Calculated properties

C6H8Cl2N2Ni in P2/c, #13, at 4.5 GPa
functional: r²SCAN+rVV10
longest Cl bond length in the first coordination shell: 2.168 Å
relative change in volume ΔV/V0: -14.57 %